Crystal; Case; Functional; Remark; Shortest Ti-Ti internuclear distance in the cluster [Å]; Shortest adsorbate–O(surface) distance [Å]; sum of the Bader charges of the cluster atoms [e]; Σm_Hirshfeld over the cluster atoms (spin only) [μ_B]; E_adh (vs. isolated cluster at its as-adsorbed geometry, positive if bound) [eV]
3-atom Ti cluster on hydroxylated monoclinic HfO2(-111), with 2.3 terminal OH and 2.3 bridging OH per nm²; lowest-energy isomer located, incl. any surface reaction; r2SCAN+rVV10; it reacts with the surface, and a lower structure may well be missing; 2.64; 1.89; 2.87; 1.6; 9.11